First-principles data

- acid dissociation [WO2(C2H3O2)(OH)(H2O)2] ⇌ [WO2(C2H3O2)(OH)2(H2O)]⁻ + H⁺ in water, ligand, in any protonation state: acetate: PBE0-D3(BJ)/SMD//B3LYP-D4 with no outer waters and a literature proton hydration energy (remark: the same calculation in ωB97M-V/SMD missed its lab check; the method's mean absolute error on like measurements is 4.1 log units) pKa (25 °C) 1.7
- deprotonation of aqueous [Ru(C2H3N3)2(H2O)4]³⁺ to give [Ru(C2H3N3)2(OH)(H2O)3]²⁺ and H⁺, ligand, in any protonation state: 1,2,4-triazole: ωB97M-V/SMD//B3LYP-D4 with no outer waters and a literature proton hydration energy (remark: this method missed its lab check; the method's mean absolute error on like measurements is 4.1 log units) pKa (25 °C) -5.1, standard Gibbs free energy of reaction at 25 °C -29.2 kJ/mol
- the aqueous equilibrium [Hf(C2H5NO2)(OH)2(H2O)3]²⁺ ⇌ [Hf(C2H4NO2)(OH)2(H2O)3]⁺ + H⁺, ligand, in any protonation state: glycinate: ωB97M-V/SMD//B3LYP-D4 with 12 explicit outer waters plus a DLPNO-CCSD(T) correction found without them (remark: the same calculation in ωB97M-V/SMD missed its lab check; the method's mean absolute error on like measurements is 1.9 log units) pKa (25 °C) 4.6
- acid dissociation [WO(C6H4O2)(C6H5O2)(OH)] ⇌ [WO(C6H4O2)2(OH)]⁻ + H⁺ in water, ligand, in any protonation state: catecholate: PBE0-D3(BJ)/SMD//B3LYP-D4 with 12 explicit outer waters (remark: the same calculation in ωB97M-V/SMD missed its lab check; the method's mean absolute error on like measurements is 2.2 log units) pKa (25 °C) 2.1